DFT results

With PBE+D3(BJ), we obtain for gallium monoarsenide (GaAs) in P63/mmc, No. 194 a density of states within about 0.2 eV of the Fermi level of 0.422 states/eV per atom, a mean Fermi velocity of 8.558 10⁵ m/s and an energy relative to the zinc blende structure of 290.0 meV/atom. With PET-OMat-S (machine-learned potential), we obtain for SrGe2 in P-3m1 a formation energy of -0.5 eV per atom. With GGA-PBE, we obtain for Ni1 Pd1 Ru1 Si6 in I4mm, No. 107 a formation energy of -0.3 eV per atom. Calculations on P1 S2 Sb1 Ta2 in Cm, No. 8 with GGA-PBE yield a density of states within about 0.2 eV of the Fermi level of 0.339 states/eV per atom.